First-principles data

Q: What does r2SCAN+U give for PbFe3Ti4O12 (Im-3)?
A: The largest atomic moment is 3.43 μB, the magnetisation is 0.00 T and the lead of parallel spins over the best other order is -1 meV per magnetic atom.

Task: estimate the PBE result for VMnSi (P4/nmm).
Answer: largest atomic moment 1.61 μB, magnetisation 0.00 T, size of the spin polarisation at Fermi level 0.0 % and lead of parallel spins over the best other order -14 meV per magnetic atom

Task: estimate the r2SCAN+U result for MnFe2O2F4 (#113).
Answer: largest atomic moment 4.20 μB, magnetisation 0.00 T and lead of parallel spins over the best other order -149.8 meV per magnetic atom

Task: estimate the r2SCAN+U result for CsBaCrF6 (P3m1) (remark: the magnetic order is undecided).
Answer: largest atomic moment 2.40 μB, magnetisation 0.25 T and lead of parallel spins over the best other order 0.0 meV per magnetic atom

Task: estimate the r²SCAN result for Cs2PdF4 (#139).
Answer: largest atomic moment 1.27 μB, magnetisation 0.00 T and lead of parallel spins over the best other order -252 meV per magnetic atom

Q: What does r²SCAN give for Ti6Al7 (#166)?
A: The largest atomic moment is 0.33 μB and the size of the spin polarisation at Fermi level is 9 %.

Q: What does PBE give for La5V4N10 (#139)?
A: The largest atomic moment is 0.54 μB, the magnetisation is 0.00 T, the size of the spin polarisation at Fermi level is 0.0 % and the lead of parallel spins over the best other order is -4 meV per magnetic atom.

Q: What does r²SCAN give for K3Ni2O4 (#63)?
A: The largest atomic moment is 0.36 μB, the magnetisation is 0.08 T, the size of the spin polarisation at Fermi level is 100 % and the lead of parallel spins over the best other order is 0.0 meV per magnetic atom.

Task: estimate the PBE result for GdMg7 (#166).
Answer: largest atomic moment 7.19 μB, magnetisation 0.00 T, size of the spin polarisation at Fermi level 0.0 % and lead of parallel spins over the best other order -28.3 meV per magnetic atom

Task: estimate the r2SCAN+U result for LiVBO4 (#63).
Answer: largest atomic moment 0.79 μB, magnetisation 0.00 T and lead of parallel spins over the best other order -9 meV per magnetic atom

Task: estimate the r²SCAN result for PaCo2Si2 (I4/mmm).
Answer: largest atomic moment 0.73 μB, magnetisation 0.06 T and size of the spin polarisation at Fermi level 35 %

Task: estimate the r²SCAN result for Li2ScPb (Fm-3m).
Answer: largest atomic moment 0.45 μB, magnetisation 0.00 T, size of the spin polarisation at Fermi level 0.0 % and lead of parallel spins over the best other order -19 meV per magnetic atom